First-principles data

Crystal	System	Theory	Remark	Surface work function in the presence of the adsorbate [eV]
clean Ta(110)	adsorbed atomic O, adsorbate coverage of 0.81 per nm²	r2SCAN on r2SCAN+rVV10 geometries	-	4.77
clean Pt(111)	intact adsorbed O2, adsorbate coverage of 0.94 per nm²	r2SCAN on r2SCAN+rVV10 geometries	-	5.93
clean W(110)	intact adsorbed PH3, adsorbate coverage of 0.88 per nm²	r2SCAN on r2SCAN+rVV10 geometries	at best metastable, as a reacted form is lower	4.38
clean Al(111)	reacted SF6 (split into F3S (with no bond to the surface) and 3 × F (on Al)), adsorbate coverage of 0.91 per nm²	r2SCAN on r2SCAN+rVV10 geometries	other products may be lower	5.24
clean C54-TiSi2(001)	reacted CF (split into C (on Si and Ti) and F (on Ti)), adsorbate coverage of 0.64 per nm²	r2SCAN on r2SCAN+rVV10 geometries	the thin slab distorts; the surface is metastable, as it has a lower form; other products may be lower	4.14
clean Ru(0001)	intact adsorbed Hf(OtBu)4, adsorbate coverage of 0.63 per nm²	r2SCAN on r2SCAN+rVV10 geometries	-	3.46
bare (100) face of TiN	adsorbed product of the step SiH3(NiPr2) → SiH3* + NiPr2*, adsorbate coverage of 0.86 per nm²	r2SCAN on r2SCAN+rVV10 geometries	the product may have lower forms	3.22
clean Mo(110)	adsorbed product of the step CoCp2 → Co(C5H5)* + C5H5*, adsorbate coverage of 0.89 per nm²	r2SCAN on r2SCAN+rVV10 geometries	the product may have lower forms	3.81
p(2×2)-O/Ir(111) (0.25 ML, fcc hollow)	intact adsorbed TiF4, adsorbate coverage of 0.98 per nm²	r2SCAN on r2SCAN+rVV10 geometries	partly dissociated, with a bond stretched by over 18%; a bond of the surface opens	6.70